First-principles data

Q: What does SCAN+rVV10 give for TiTaMg2 (space group P4/mmm) (on the lattice of TiTaIn2)?
A: The net moment is 0.3 μB per atom.